First-principles data

LaSc2S4I (P4/mmm) by PBEsol (remark: without LO-TO splitting) => highest optical phonon frequency at Γ 315 cm^-1
MoRu2Al (Fm-3m) by optB88-vdW (remark: without LO-TO splitting) => highest optical phonon frequency at Γ 299 cm^-1